Calculated properties

formula; symmetry; system; method; remark; result; measured
MgZn4Se5; P3m1; -; DFT-r2SCAN; -; isochoric specific heat at 298 K 0.345 J/(g K); -
BaSr(CO3)2; C2/c; electrons; r²SCAN with spin–orbit coupling; -; "Seebeck coefficient at 900 K (doping 1e+18 per cm³) -713 μV/K; Seebeck coefficient at 900 K (doping 1e+19 per cm³) -515 μV/K; Seebeck coefficient at 900 K (doping 1e+20 per cm³) -318 μV/K; Seebeck coefficient at 900 K (doping 1e+21 per cm³) -129 μV/K"; -
La2MoO6; I-42m; -; DFT-r2SCAN; -; highest polar longitudinal frequency 967 cm-1; -
inverse spinel magnesium orthostannate; Imma; at 300 K; DFT-r2SCAN; -; "lattice thermal conductivity within one 100 nm grain (a) 9.5 W/(m K); lattice thermal conductivity within one 100 nm grain (b) 14 W/(m K); lattice thermal conductivity within one 100 nm grain (c) 9.3 W/(m K)"; -
Ba3In2(PO4)4; P21/c; -; DFT-r2SCAN; -; "rms displacement along one axis at 0 K (Ba) 0.039 Å; rms displacement along one axis at 0 K (In) 0.033 Å; rms displacement along one axis at 0 K (P) 0.041 Å; rms displacement along one axis at 0 K (O) 0.061 Å"; -
orthorhombic potassium thioantimonate; -; holes; r²SCAN with spin–orbit coupling; -; "Seebeck coefficient at 900 K (doping 1e+18 per cm³) 780 μV/K; Seebeck coefficient at 900 K (doping 1e+19 per cm³) 582 μV/K; Seebeck coefficient at 900 K (doping 1e+20 per cm³) 384 μV/K; Seebeck coefficient at 900 K (doping 1e+21 per cm³) 190 μV/K"; -
gallium(III) telluride; I41md; -; r²SCAN+rVV10; -; formation energy -0.35 eV per atom; Ga2Te3 (α, F-43m): formation enthalpy = -239 kJ/mol
Pt2Te3; R-3m; -; r²SCAN+rVV10; -; "mean phonon frequency (Pt) 123 cm-1; mean phonon frequency (Te) 128 cm-1"; -
Ba2GaNbO6; Fm-3m; at 600 K; DFT-r2SCAN; -; "median free path (heat carriers) 11 nm; median speed (heat carriers) 3.3 km/s; median lifetime (heat carriers) 3.2 ps"; -
CuAlHfS4; Imma; at 300 K; DFT-r2SCAN; -; "lattice thermal conductivity 3.8 W/(m K); isotopically pure lattice thermal conductivity 3.8 W/(m K); lattice thermal conductivity in 100 nm grains 2.1 W/(m K); lattice thermal diffusivity 1.9 mm²/s; isochoric heat capacity 1.97 MJ/(m³ K); heat capacity weighted anharmonic linewidth percent of frequency 3.4"; -
Sc3Mg4Al; Immm; -; DFT-r2SCAN; -; "plasma energy 3.3 eV; root mean square Fermi speed 0.37 ×10⁶ m/s; states of both spins at Fermi level 0.68 per eV per atom; electron phonon coupling lambda 0.26; transport electron phonon coupling 0.27; phonon energy below which half of the transport coupling lies 18 meV"; -
Ba2PO3N; Pnma; electrons; r²SCAN with spin–orbit coupling; -; "highest power factor over relaxation time (300 K) 9.5 ×10¹⁰ W/(m K² s); highest power factor over relaxation time (600 K) 23 ×10¹⁰ W/(m K² s); highest power factor over relaxation time (900 K) 35 ×10¹⁰ W/(m K² s)"; -
Sr3CrSbO7; I4mm; -; r²SCAN+U and HSE06; -; "largest longitudinal e 0.75 C/m²; largest longitudinal d 3.8 pC/N; largest shear d 5.3 pC/N; size of hydrostatic d 3.2 pC/N; largest longitudinal g 33.2 mV m/N; largest thickness coupling k2 2.3 %"; -
Ba2Ag2SbP; P-6m2; electrons; r²SCAN with spin–orbit coupling; The undoped crystal's own electrons and holes change the coefficient by 10 μV/K or more up to 10¹⁸ per cm³ at 300 K, up to 10²⁰ at 600 K and up to 10²⁰ at 900 K, and the second set's often at heavier doping and lower temperature too. Those values, of which some even have their sign reversed, hang on the gap, and on giving electrons and holes the same relaxation time. r2SCAN usually makes a gap too narrow. HSE06 gives these bands a gap of 0.38 eV; "Seebeck coefficient at 900 K (doping 1e+18 per cm³) 5 μV/K; Seebeck coefficient at 900 K (doping 1e+19 per cm³) -29 μV/K; Seebeck coefficient at 900 K (doping 1e+20 per cm³) -220 μV/K; Seebeck coefficient at 900 K (doping 1e+21 per cm³) -154 μV/K"; -
TiMo(PO4)3; R3c; -; r²SCAN+U and HSE06; has imaginary modes; "electronic permittivity 3.54; refractive index 1.88; birefringence 0.061; reflectance below the gap 0.094; electronic polarisability 25.2 Å³ per formula unit; highest polar longitudinal frequency 1263 cm-1"; -
calcium erbium sulfide; Pnma; -; DFT-r2SCAN; -; mean longitudinal polar phonon 39 meV; -